DFT results

At the RPBE//rev-vdW-DF2 level, the reaction Ir(hfac)(CO)2* → Ir(CO)2* + hfac* on Ir(111) precovered with 6.2 CH3 per nm² (1.61 nm² cell, hfac: hexafluoroacetylacetonate) (remark: the barrier may be too high, as the path starts above the reactants' lowest state) shows a transition-state energy referenced to the vapor-phase reactant of 4.36 eV.
According to HISS, a Si dangling bond (backed by two O and one Si) with added S near the interface of SiO2 on Si0.75Ge0.25(110) strained to Si (1.4 Å from interface 1 on the amorphous SiO$_2$ side) (remark: one site in one model; the site was built around H, so may be tight; a lower structure may be missing; the passivant also bonds to other atoms; not checked against measurements) has a passivation reaction energy (negative if exothermic) exchanging atoms with orthorhombic S8 (Fermi level at mid-gap of Si0.75Ge0.25) of -1.16 eV and a passivation reaction energy (negative if exothermic) from H2S, releasing H2 (Fermi level at mid-gap of Si0.75Ge0.25) of -0.66 eV.